Calculated properties

| Compound | Symmetry | System | Method | Remark | Formation energy [eV/atom] |
|---|---|---|---|---|---|
| Y-Au-Mg compound YAu4Mg2 | I4/mmm | - | PET-OMAD-S (machine-learned potential) | - | -0.68 |
| C2H5F6N2Bi | P21/c | - | PET-MAD-S 1.6+D3(BJ) (machine-learned potential) | - | -1.07 |
| CdHg2Zn2Se5 | R3m | - | r²SCAN+D3(BJ) | - | -0.54 |
| LaMn2SiGeC | P4mm | - | PBEsol | - | -0.49 |
| Fe-Au compound Fe8Au | Immm | in the ferromagnetic phase | LDA | doubtful: it includes the strain energy of another functional's geometry | 0.14 |
| BaGaCuS3 (barium gallium copper sulfide) | Cmcm | - | PET-MAD-S 1.6 (machine-learned potential) | - | -1.17 |
| Co3Al | P4/mmm | - | LDA | - | -0.22 |
| YZrNO2 | I2_12_12_1 | - | SevenNet-0 (machine-learned potential) | - | -2.72 |
| AgMnS2 (silver manganese sulfide) | P6_3/mmc | - | WC | doubtful: it includes the strain energy of another functional's geometry | -0.43 |
| YIr2B2 (yttrium iridium boride) | Fddd | - | r²SCAN | - | -0.85 |
| Tl2PBi | I-42d | - | PBEsol | - | 0.22 |
| RbKZnTe (rubidium potassium zinc telluride) | F-43m | - | r²SCAN | - | -0.63 |
| ZrNb2ReS8 (zirconium niobium rhenium sulfide) | P3m1 | - | LDA | doubtful: it includes the strain energy of another functional's geometry | -1.25 |
| YHfN2 | R-3m | - | RPA@r²SCAN | doubtful: it includes the strain energy of another functional's geometry | -1.89 |
| NbMoSe4 | P-3m1 | - | HSE06+D3(BJ) | doubtful: it includes the strain energy of another functional's geometry | -0.83 |
| Hf-Pt-Al compound HfPt6Al | Amm2 | - | PBEsol | - | -0.91 |